Computed values

Within r2SCAN+rVV10, WF6 adsorbed on TiN(100) (clean surface) (surface cell area 1.16 nm²) is found to have a shortest distance from the molecule's W to the surface's N of 2.05 Å, a shortest distance from the molecule's F to the surface's Ti of 2.03 Å, an elongation of the molecule's most stretched W-F bond on adsorption of 13 % and a net Bader charge of the adsorbed molecule of -1.38 e.